Simulation summary

optB88-vdW//rev-vdW-DF2 run on surface reaction between Al(CH3)3* and RuF5* giving Al(CH3)3F* and RuF4* on ruthenium (0001) (remark: the same calculation in rev-vdW-DF2 missed its lab check; a lower path, on which other bonds change too, may exist; the barrier may be far too high, as the top wasn't joined to the reactant; no saddle, as the path falls straight to the products; further bonds break past the saddle) finished: Ea along the proposed path (from separately adsorbed reactants) = 0.35 eV